PBEsol gives GdMnRuSn2 in I-4m2 an electronic density of states near the Fermi level (within about 0.2 eV) of 0.510 states/eV per atom, a spin polarisation in the vicinity of the Fermi level of -18.46 % and a maximum site-projected spin moment of 6.847 μB.
PBEsol gives Au5In2Bi2 in P-3m1 an electronic density of states near the Fermi level (within about 0.2 eV) of 0.425 states/eV per atom.